Computed values

ZrNbVW in F-43m, lattice fixed to that of TiNbVW by r²SCAN -> average nearest-neighbour interatomic distance 2.743 Å, mean Zr-site bond distance (CN = 8) 2.743 Å
Ru3RhSn8 in P422, ε_biax = +2% in the (100) plane, all other strains zero by GGA-PBEsol -> average nearest-neighbour interatomic distance 2.799 Å, minimum distance from Sn to its nearest neighbors 2.788 Å, distance from Sn to its farthest first-shell neighbor 3.627 Å
GaAl2P3 in P3m1, ε_biax = -3.6% in the (0001) plane, all other strains zero by r²SCAN -> average nearest-neighbour interatomic distance 2.304 Å, minimum distance from Al to its nearest neighbors 2.303 Å, distance from Al to its farthest first-shell neighbor 2.334 Å
Ti5VNiPd in Pmm2, ε_biax = +4.5% in the (100) plane, all other strains zero by r²SCAN -> average nearest-neighbour interatomic distance 2.565 Å, minimum distance from Ti to its nearest neighbors 2.455 Å, distance from Ti to its farthest first-shell neighbor 3.178 Å
yavapaiite-type BaHfP2O8, under uniaxial strain of +1.5% in the [001] direction, other dimensions fixed by r²SCAN -> average nearest-neighbour interatomic distance 1.683 Å, minimum distance from P to its nearest neighbors 1.513 Å, distance from P to its farthest first-shell neighbor 1.553 Å
cadmium metavanadate in C2/m, lattice fixed to that of ZnV2O6 by GGA-PBEsol -> average nearest-neighbour interatomic distance 1.753 Å, mean Cd-site bond distance (CN = 4) 2.230 Å
wurtzite beryllium telluride, ε_biax = +2.4% in the (0001) plane, all other strains zero by r²SCAN -> average nearest-neighbour interatomic distance 2.476 Å, minimum distance from Be to its nearest neighbors 2.476 Å, distance from Be to its farthest first-shell neighbor 2.497 Å
ZrCl3Br in Pmn21, lattice fixed to that of SnCl3Br by r²SCAN+D3(BJ) -> average nearest-neighbour interatomic distance 2.353 Å, mean Zr-site bond distance (CN = 4) 2.361 Å
SrPt2Hg3 in P6/mmm, strained +3.38% in shear between [0001] and [11-20] by GGA-PBEsol -> average nearest-neighbour interatomic distance 2.850 Å, minimum distance from Hg to its nearest neighbors 2.731 Å, distance from Hg to its farthest first-shell neighbor 2.958 Å
Al in Fm-3m, +2.25% shear strain between [001] and [110] by r²SCAN -> average nearest-neighbour interatomic distance 2.802 Å, minimum distance from Al to its nearest neighbors 2.802 Å, distance from Al to its farthest first-shell neighbor 2.847 Å
PtAg3 in Pm-3m, ε_biax = +2% in the (111) plane, all other strains zero by r²SCAN -> average nearest-neighbour interatomic distance 2.884 Å, minimum distance from Pt to its nearest neighbors 2.884 Å, distance from Pt to its farthest first-shell neighbor 2.922 Å
Al2BP2As in P3m1, +1% biaxial strain in the (0001) plane, other dimensions held by r²SCAN -> average nearest-neighbour interatomic distance 2.200 Å, minimum distance from B to its nearest neighbors 1.973 Å, distance from B to its farthest first-shell neighbor 1.973 Å
Zr3VCN in Imm2, on the lattice of Ti3VCN by r²SCAN -> average nearest-neighbour interatomic distance 2.042 Å, mean Zr-site bond distance (CN = 3) 2.104 Å
Sr3GeO5 in P-43m, lattice fixed to that of Ba3GeO5 by HSE -> average nearest-neighbour interatomic distance 2.194 Å, mean Sr-site bond distance (CN = 6) 2.717 Å
open-framework elemental silicon (Si24), strained +2.25% in shear between [010] and [001] by HSE -> average nearest-neighbour interatomic distance 2.340 Å, minimum distance from Si to its nearest neighbors 2.333 Å, distance from Si to its farthest first-shell neighbor 2.384 Å
In3GaAl2N6 in P3m1, ε_biax = +2.4% in the (0001) plane, all other strains zero by HSE -> average nearest-neighbour interatomic distance 1.999 Å, minimum distance from In to its nearest neighbors 2.116 Å, distance from In to its farthest first-shell neighbor 2.204 Å
YInO3 in P63/mmc, on the lattice of LaInO3 by HSE -> average nearest-neighbour interatomic distance 2.198 Å, mean Y-site bond distance (CN = 6) 2.406 Å
Cd4Al in Immm, lattice fixed to that of Mg4Al by r²SCAN -> average nearest-neighbour interatomic distance 3.048 Å, mean Cd-site bond distance (CN = 12) 3.103 Å
LaNiSi2 in R3m, on the lattice of SrNiSi2 by r²SCAN -> average nearest-neighbour interatomic distance 2.530 Å, mean La-site bond distance (CN = 11) 3.281 Å
InAl3PSb3 in R3m, under uniaxial strain of -3% in the [11-20] direction, other dimensions fixed by HSE -> average nearest-neighbour interatomic distance 2.548 Å, minimum distance from P to its nearest neighbors 2.354 Å, distance from P to its farthest first-shell neighbor 2.597 Å
Ga6P3As2Sb in P-4m2, lattice fixed to that of In6P3As2Sb by r²SCAN -> average nearest-neighbour interatomic distance 2.611 Å, mean Ga-site bond distance (CN = 4) 2.635 Å
Nb3SeTe8 in C2/m, +3.38% shear strain between [100] and [010] by r²SCAN+D3(BJ) -> average nearest-neighbour interatomic distance 2.762 Å, minimum distance from Te to its nearest neighbors 2.733 Å, distance from Te to its farthest first-shell neighbor 2.975 Å
L12 Pd3Sn in Pm-3m, +3% biaxial strain in the (110) plane, other dimensions held by r²SCAN -> average nearest-neighbour interatomic distance 2.829 Å, minimum distance from Pd to its nearest neighbors 2.829 Å, distance from Pd to its farthest first-shell neighbor 2.914 Å
Si2Ge3C in Imm2, strained +0.75% in shear between [010] and [100] by r²SCAN -> average nearest-neighbour interatomic distance 2.141 Å, minimum distance from Si to its nearest neighbors 2.354 Å, distance from Si to its farthest first-shell neighbor 2.397 Å